Computed values

1. gas-phase reaction Si(OCH3)3(CH2CH2CH3) + Si(NH2)4 → Si(NH2)(OCH3)2(CH2CH2CH3) + Si(NH2)3(OCH3), second reactant: a molecular model of an amino group; surface modeled: silicon nitride: ωB97X-D3(BJ) newly formed Si–N bond distance in product 1 1.71 Å, Mayer's bond order for the new silicon-nitrogen bond in the first-listed product 1.24, Hirshfeld partial charge on the Si atom of the first product 0.49 e, r_Si–O (new bond in product 2) 1.65 Å, Mayer bond order of the new Si-O bond in the second product 1.14, Hirshfeld charge on Si in the second product 0.49 e
2. the third intermediate in the aqueous cleavage of the Si-N bond of Si(NH2)3-NH2 (a cluster model of silicon nitride) by water (helped by H2PO4⁻), 3 further explicit waters, etchant at 1 mol/L, associative path; at this point: adduct: B3LYP-D4/C-PCM Si–N_LG distance (LG: leaving group) 1.981 Å
3. the third intermediate in the aqueous cleavage of the Si-N bond of SiF3-NH2 (a cluster model of silicon nitride) by HF, 3 further explicit waters, etchant at 1 mol/L, associative path; at this point: adduct: B3LYP-D4/C-PCM Si–N_LG distance (LG: leaving group) 1.931 Å, internuclear separation R(Si–O) of the new bond 1.881 Å, angle between the newly bound group and the leaving group at the reaction center 88 degrees
4. third transition state in the aqueous cleavage of the Si-N bond of Si(NH2)3-NHSi(OH)3 (a cluster model of silicon nitride) by F⁻, 3 further explicit waters, etchant at 1 mol/L, associative path; at this point: H transfer: B3LYP-D4/C-PCM Si–N_LG distance (LG: leaving group) 1.820 Å, absolute value of the imaginary frequency 802 cm⁻¹